| Compound | Space group | Functional | Calculated Kane energy parameter of the lowest vertical band-to-band transition [eV] | Calculated offset of the absorption edge above Eg [eV] | Birefringence value (Δn) at λ = 589 nm | n(589 nm) |
|---|---|---|---|---|---|---|
| potassium tetrachromate | Pc | r2SCAN+U | 0.00 | 0.27 | 0.103 | 2.33 |